{"formula": "BiNaSeTe(11-20)", "sg": "#160", "case": "4.4 Å film", "xc": "SevenNet-0 (machine-learned potential)", "surface formation energy [J m⁻²]": 0.2}